Computed values

- initially bare TiN(100), then modified (added F: 16.8 per nm²), recoil ejection of F from the surface, kick along the outward normal to the F atom, which has 1 F-Ti bond to the surface and is outermost, 0.71 nm² cell at 0 K: DFT (r2SCAN) r(F–Ti) of the bond to the substrate prior to the kick 1.80 Å, Bader effective charge of the struck fluorine atom before momentum transfer -0.63 e, pre-recoil average Bader net charge of the titanium atoms bonded to it 2.02 e